Task: estimate the rev-vdW-DF2//r²SCAN+rVV10 result for the etch step (*Si)2(*SiF)Si• + CH3Cl(g) → (*Si)2(*SiF)SiCl + CH3(g) (the dangling bond taking Cl from CH3Cl) on Si(100)-(2×1), with one F on each dimer atom (1.18 nm² cell) (remark: r2SCAN+rVV10 missed its lab check on barriers; semilocal DFT tends to lower or remove radicals' barriers).
Answer: E$_{act}$ (adsorbed reactants → TS) 0.25 eV, TS energy relative to isolated reactants -0.12 eV, reverse activation energy relative to the adsorbed products 0.29 eV and max(E$_{later}$ − E$_{earlier}$) over all pairs of states on the reaction pathway, desorption included 0.25 eV

Q: What does HSE06-D3(BJ)//r²SCAN+rVV10 with a CCSD(T) cluster correction give for the etch step (*O)3TiF + H2O(g) → (*O)2TiF(OH)···*OH (H2O adding across the Ti-O back bond; Ti in place of the reacting Si atom) on α-cristobalite SiO$_{2}$(101) at a single-silanol coverage of 4.9 groups/nm² (1.63 nm² cell) (remark: r2SCAN+rVV10 missed its lab check on barriers)?
A: The E$_{act}$ (adsorbed reactants → TS) is 0.82 eV, the TS energy relative to isolated reactants is 0.16 eV and the E$_{a}$,rev is 0.28 eV.